Computed values

- Cd3ZnTe3Se (space group Cm, no. 8): optB88-vdW calculated electronic band gap 0.64 eV